Simulation summary

pyrite-type iridium oxide, Br-for-O substitution (Br(O)), Br doping level: 6.25%; BEEF-vdW; density of states within about 0.4 eV of the Fermi level 0.645 states/eV per atom
(11-20) Mg2 Ni1 O3 surface in P-3m1, 7.5 Å thick film; DFT-PBEsol; surface energy 2.1 J/m2
HPbSeBr in C2/m; r2SCAN+rVV10; calculated widest gap near the Fermi level 1.985 eV; calculated gap between filled and empty levels 1.985 eV
Ta2AlC MAX phase in P63/mmc; DFT-HSE06 (remark: doubtful: it includes the strain energy of another functional's geometry); formation energy -0.7 eV/atom
discandium carbide in R-3m, neutral Sc self-interstitial (Sc(i)), 36-atom supercell, Sc-rich conditions; DFT-PBEsol; formation energy 3.3 eV
Hf1 Mo4 N8 W3 in Pm, Se-for-N substitution (Se(N)) (site 2 of 8), 1 in every 16 substituted; DFT-HSE06; density of states within about 0.4 eV of the Fermi level 0.233 states/eV per atom
(110) Ir3 Mg1 Nb2 surface in P4/mmm, 8.2 Å thick film; DFT-PBEsol (remark: doubtful); density of states within about 0.2 eV of the Fermi level 0.809 states/eV per atom
C5 Hf4 Ti1 in I4/m; MACE-MPA-0 (machine-learned potential); shear modulus (Hill average) 196.5 GPa; Young's modulus (Hill average) 474.1 GPa; elastic constant C11 540.0 GPa; elastic constant C12 140.2 GPa; elastic constant C13 127.7 GPa; elastic constant C33 552.3 GPa
Co2 Nb1 V1 in P4/mmm; HISS; magnetic moment 0.9 μB/atom
Al2 La1 Sc1 in P4/mmm, Zn-for-Al substitution (Zn(Al)), Zn doping level: 12.5%; DFT-PBEsol; density of states within about 0.4 eV of the Fermi level 0.620 states/eV per atom
trinickel phosphide, thin (001)-oriented layer, slab thickness of about 10 Å; DFT-HSE06; calculated band gap 0.0 eV
Ga5AlP3As3 in P3m1, Hg substituting for Ga (site 1 of 5), 1 in 15; PET-OMat-S+D3(BJ) (machine-learned potential); substitution energy 1.5 eV
Ag1 Al2 Ni1 in Fm-3m; DFT (LDA); calculated band gap 0.0 eV
Ag2Cu5 in I4/mmm, (100) surface, 5.5 Å film; BLYP; work function 3.9 eV
Hg1 Rb6 S4 in P63mc, N-for-S substitution (N(S)) (8-fold site), 1 in every 16 substituted; DD-RSH-CAM; calculated widest gap near the Fermi level 3.031 eV; calculated gap between filled and empty levels 3.031 eV; net spin moment of the cell 1 μB; largest spin moment on one atom 0.678 μB
(010) Hf2 N6 Sc3 Zr1 surface in C2/m, 14.3 Å thick film; optB88-vdW; density of states within about 0.2 eV of the Fermi level 0.374 states/eV per atom
Ag1 Au1 Rh1 Zn3 in I4/mmm; DFT-r2SCAN; transverse speed of sound in a polycrystal 1.923 km/s; elastic Debye temperature 262.6 K
Ge5 Sc10 Ta1 in Amm2, far configuration; AM05; density of states within about 0.4 eV of the Fermi level 0.822 states/eV per atom
Cu2 P1 S4 in I-42m; rMS-RPBEl (remark: doubtful: it includes the strain energy of another functional's geometry); formation energy -0.1 eV/atom
C8 Nb1 Ta3 Ti4 in P-1; DFT-r2SCAN; density of states within about 0.4 eV of the Fermi level 0.290 states/eV per atom
(100) α-yttrium fluorosulfide surface in P4/nmm, 20.5 Å thick film; DFT-PBEsol; electron affinity 4.2 eV
As1 Rh1 Ti1 in F-43m; MS2; calculated smallest direct gap 1.663 eV
Ge5 Ru3 Y2 in C2/c; vdW-DF-cx; calculated gap between filled and empty levels 0.000 eV
(100) Cu1 Fe1 Pd3 surface in Cmcm, 3.9 Å thick film; DFT (LDA); density of states within about 0.2 eV of the Fermi level 0.887 states/eV per atom; largest spin moment on one atom 3.370 μB